With ωB97X-D3(BJ), we obtain for the gas-phase abstraction AlF3 + CH3 → AlF2 + CH3F a Hirshfeld partial charge on the Al atom of the first product of 0.60 e, a d(C–F) of the new bond in the second product of 1.39 Å, a BO_Mayer(C–F) of the new bond in product 2 of 0.86 and a q_Hirshfeld(C) in product 2 of -0.01 e.
With ωB97X-D3(BJ), we obtain for the gas-phase abstraction Al(N(CH3)2)3 + OH → Al(CH3NCH2)(N(CH3)2)2 + H2O a Hirshfeld partial charge on the Al atom of the first product of 0.59 e, a d(O–H) of the new bond in the second product of 0.96 Å, a BO_Mayer(O–H) of the new bond in product 2 of 1.00 and a q_Hirshfeld(O) in product 2 of -0.33 e.